Q: What does r²SCAN give for a (100) slab of Sr2CoOsO6 [I4/m] (film thickness 5.5 Å)?
A: The CBM depth below vacuum is 3.8 eV.

Task: estimate the GGA-PBEsol result for a (11-20) slab of Hf2NiCu3Al2 [P3m1] (film thickness 8.3 Å).
Answer: work function Φ 4.6 eV

Q: What does MS1 give for Ba substituting for Sr in SrTa3O6 [R3m] (1 in 5)?
A: The near-Fermi-level density of states (DOS, window half-width ≈ 0.4 eV) is 0.376 states/eV per atom.

Q: What does WC give for Sn_Al in SrGa3Al4 [P4/mmm] (sublattice concentration 1/16)?
A: The near-Fermi-level density of states (DOS, window half-width ≈ 0.4 eV) is 0.300 states/eV per atom.

Q: What does r²SCAN give for Y2HoCs3Se6 [C2/m] (remark: doubtful)?
A: The electron band mass is 9.05 m0.

Task: estimate the r²SCAN result for Bi_Te in manganese telluride (MnTe) [I-4m2] (sublattice concentration 1/16) (remark: doubtful).
Answer: total spin moment per cell 1 μB

Q: What does SevenNet-0 (machine-learned potential) give for LaAuZn2Si [Imm2]?
A: The mean atomic volume is 20 Å3/atom.

Q: What does r²SCAN+D4 give for a neutral Te vacancy (site 3 of 3) in In5Ga3Te3Se5 [P1] (32-atom cell, from the pure elements)?
A: The E_f is 2.1 eV.

Q: What does HSE give for a (010) slab of V3C [Pnma] (film thickness 9.8 Å) (remark: doubtful: it includes the strain energy of another functional's geometry)?
A: The surface energy per unit area is 3.1 J/m^2.

Task: estimate the r²SCAN result for Ru_Ga in beta-gallium nitride (sublattice concentration 1/16).
Answer: energy of substitution 4.8 eV

Task: estimate the r²SCAN result for a neutral Ge vacancy (next to 3 Ge and 1 Si) in Ge2Si [P-3m1] (24-atom cell, Ge-rich) (remark: doubtful).
Answer: E_f 2.8 eV

Task: estimate the vdW-DF-C09 result for Ag substituting for Ir in Mg6IrBi2 [P31m] (1 in 6) (remark: doubtful: it includes the strain energy of another functional's geometry).
Answer: energy of substitution 0.4 eV